Calculated properties

- RbKO [F-43m]: DFT (r2SCAN) E_form -1.11 eV atom⁻¹